## HfSnO4 [P-4m2], at p = 6 GPa
GGA-PBEsol results
conduction-band effective mass: 0.30 m_0

## Ga8P4As3Sb [P3m1], under uniaxial strain of +1% in the [11-20] direction
r2SCAN meta-GGA results
E_strained − E_unstrained: 0.757 meV/atom
uniaxial tensile stress (negative in compression): 1.151 GPa

## FeInO4 [P21/c], on the lattice of RuInO4
r2SCAN meta-GGA results
density of states within about 0.4 eV of the Fermi energy: 0.210 states/eV per atom
spin polarization near the Fermi level: -9.34 %
highest spin moment of any atom: 2.694 Bohr magnetons

## HfTiZr2Se8 [C2]
HSE06+D3(BJ) results
computed band gap Eg: 0.7 eV

## Ti2TlN [R3m]
optPBE-vdW results
density of states within about 0.2 eV of the Fermi energy: 0.579 states/eV per atom
average vF: 2.491 10⁵ m/s

## antiperovskite Lu3AlC
PET-MAD-S 1.6 (machine-learned potential) results
ΔEf: -0.6 eV/atom

## Cs3TaO4 [I-42m]
DFT-LDA results
computed band gap Eg: 2.9 eV

## SnY4S7 [P-3m1], at 0.5 GPa
optPBE-vdW results
atomic volume: 26 A^3/atom